Simulation summary

* Ag2GeO3 (space group P212121), element: Ag: r2SCAN, initial state alone average silver 3d5/2 XPS binding energy (initial-state estimate) 365.95 eV, range of initial-state Ag 3d5/2 binding energies across sites 0.13 eV